We ran PBEsol on WC-type TeZr (-0.75% [11-20] uniaxial strain) and found that its density of states within about 0.2 eV of the Fermi level is 0.139 states/eV per atom, its energy relative to the unstrained cell is 0.388 meV/atom and its uniaxial stress, positive in tension is -0.780 GPa. When NiPt in Pm-3m is calculated with HISS, the density of states within about 0.2 eV of the Fermi level is 0.938 states/eV per atom. When CdHgMn2Te4 in P3m1 is calculated with AM05 (remark: not the ground state), the density of states within about 0.2 eV of the Fermi level is 0.033 states/eV per atom, the spin polarisation near the Fermi level is 35.41 % and the largest spin moment on one atom is 4.337 μB. When Zr2VB4 in Immm (-2.4% biaxial strain in the (001) plane) is calculated with r2SCAN, the density of states within about 0.2 eV of the Fermi level is 0.390 states/eV per atom, the energy relative to the unstrained cell is 15.41 meV/atom and the mean in-plane stress, positive in tension is -9.421 GPa.